Task: estimate the r²SCAN on r²SCAN+rVV10 geometries result for a surface Ge atom (bonded to 3 Ge, and to Cl of the adsorbate; 0.6 Å below the adsorbate-free surface's top heavy atom) beside intact adsorbed HfCl4 on p(2×2) asymmetric-dimer reconstruction of clean Ge(100) (coverage 0.78 per nm²).
Answer: Bader charge of Ge (ground state) 0.21 e and Bader charge of Ge (with the core hole, counting its charge) -0.02 e